DFT results

With r²SCAN, we obtain for oP10-CrB₄(001) (5.7 Å thin film) an electronic density of states near the Fermi level (within about 0.2 eV) of 0.468 states/eV per atom.
With GGA-PBEsol, we obtain for NbCo₃ (R3̄m) a bulk modulus B_0 of 264 GPa.
With SCAN+rVV10, we obtain for Y₈Al (I4/mmm) an electronic density of states near the Fermi level (within about 0.2 eV) of 1.579 states/eV per atom.
Calculations on AlInSe₅ (Cc) with r2SCAN+D3(BJ) yield a volume per atom of 26.5 Å^3/atom.
Calculations on As substituting for Se in a sheet of Th2S2SeH2 (1 in 4) with PBEsol+SOC (remark: doubtful: the moment doesn't fit the electron count, so bands are partly filled on this k-mesh) yield a computed widest band gap in the vicinity of the Fermi level of 2.184 eV and a computed HOMO-LUMO energy gap ΔE_HL of 0.021 eV.
Calculations on AgZn2 (P63/mmc) with PET-OMat-S (machine-learned potential) yield a volume per atom of 15.7 Å^3/atom.
Calculations on a sheet of TaMnTe2 with GGA-PBEsol yield a WF of 4.28 eV.
With r²SCAN, we obtain for a neutral N self-interstitial (Nᵢ) in Ga₆AlN₇ (Cm) (28 atoms per supercell) a maximum host-atom displacement Δr_max of 0.746 Å.